{"formula": "triclinic Pb6 S1 Se4 Te1", "sg": "P1, No. 1", "case": "neutral antisite S on the Pb sublattice (next to 6 Se), 36-atom cell", "xc": "HISS", "calculated widest gap near the Fermi level [eV]": 0.358, "calculated gap between filled and empty levels [eV]": 0.277, "net spin moment of the cell [μB]": 2, "largest spin moment on one atom [μB]": 0.693}
{"formula": "PdNi2Al3", "sg": "P4/mmm", "case": "(101) surface, 5.5 Å film", "xc": "HSE06", "work function [eV]": 4.45}
{"formula": "Y4Ag", "sg": "I4/m", "case": "Pb substituting for Ag, 1 in 5", "xc": "PBEsol", "density of states within about 0.4 eV of the Fermi level [states/eV per atom]": 1.326}
{"formula": "CaIrInGa2Al", "sg": "Pmma", "case": "(001) surface, 21.3 Å film", "xc": "r²SCAN", "surface energy [J/m2]": 1.08}
{"formula": "cubic Ga1 N2 Ti7", "sg": "Fm-3m, No. 225", "case": "P substituting for N, 1 in 8", "xc": "r2SCAN+D3(BJ)-ATM", "remark": "doubtful: the average over energy may be far from the value at the Fermi level itself, and can even change the other way", "density of states within about 0.4 eV of the Fermi level [states/eV per atom]": 0.828}
{"formula": "trigonal S6 Ti2 W1", "sg": "P-31m, No. 162", "xc": "PBEsol", "density of states within about 0.4 eV of the Fermi level [states/eV per atom]": 0.559, "spin polarisation near the Fermi level [%]": 2.63, "largest spin moment on one atom [μB]": 0.581}
{"formula": "Sn2Si6C7Ge", "sg": "R3m", "case": "neutral Ge interstitial, 48-atom cell, from the pure elements", "xc": "r²SCAN", "formation energy [eV]": 2.67}
{"formula": "monoclinic As4 Ga2 In3 Sb1", "sg": "Cm, No. 8", "xc": "HSE06", "calculated band gap [eV]": 0.00}